Q: What does PBE give for TiGe (space group P63/mmc)?
A: The frequency of the lowest Γ-point optical mode (negative values denote imaginary frequencies) is 153.3 cm⁻¹.

Q: What does PET-MAD-S 1.6 (machine-learned potential) give for zirconium vanadium carbide (Zr$_{4}$VC$_{5}$) (space group R$\bar{3}$m, #166)?
A: The stiffness matrix element C44 is 170.4 GPa, the Hill-averaged Poisson ratio is 0.205, the v$_{L}$ (polycrystal) is 8.162 km/s, the transverse wave speed c$_{T}$ in a polycrystalline solid is 4.971 km/s and the elastic Debye temperature θ$_{D}$ is 708.9 K.

In experiments on BaSnO3 (Pm-3m), the band gap is 3.1 eV (perovskite).
Task: estimate the r2SCAN result for cubic BaSnO$_{3}$ (space group Pm$\bar{3}$m, #221).
Answer: calculated VBM–CBM gap 1.55 eV

Q: What does r2SCAN give for AgH$_{2}$N (space group I$\bar{4}$, #82) (under 2 GPa pressure)?
A: The N(E) within ~0.4 eV of E$_{F}$ is 0.026 states/eV per atom.

Task: estimate the PBE+D3(BJ) result for tantalum tin sulfide (TaSnS$_{4}$) (space group P$\bar{6}$m2, #187).
Answer: crystallographic density D$_{x}$ 5.832 g cm⁻³, mean nearest-neighbour distance 2.535 Å, lattice parameter a 3.431 Å, c lattice constant 11.95 Å and average Sn-site bond length (6 nearest neighbors) 2.570 Å

Task: estimate the PBE result for ZrCr6Ga2Al4 (space group Immm).
Answer: enthalpy of formation -0.14 eV per atom

Task: estimate the r2SCAN result for cesium lithium cobalt fluoride (CsLiCoF$_{4}$) (space group P4/mmm, #123) (under 4.5 GPa pressure).
Answer: volume 14.6 Å3/atom

Q: What does MACE-MPA-0 (machine-learned potential) give for beryllium mercury zinc oxide (BeHg$_{2}$Zn$_{2}$O$_{5}$) (space group C2/m, #12)?
A: The enthalpy of formation is -1.06 eV per atom.

Task: estimate the PBEsol result for CeTl3F6 (space group Fm-3m) (at a pressure of 1.5 GPa).
Answer: volume 21.6 Å3/atom

Q: What does PBEsol give for hafnium vanadium sulfide (HfVS$_{4}$) (space group Pc, #7)?
A: The N(E) within ~0.4 eV of E$_{F}$ is 0.355 states/eV per atom, the spin polarization ratio near the Fermi energy is 79.48 % and the maximum local spin moment is 1.096 Bohr magnetons.

Task: estimate the PBEsol result for Zr2Ti3N5 (space group Immm).
Answer: volume 10.4 Å3/atom

Q: What does r2SCAN give for antiperovskite MgCCo$_{3}$ (space group Pm$\bar{3}$m, #221) (nonmagnetic calculation)?
A: The calculated VBM–CBM gap is 0.00 eV.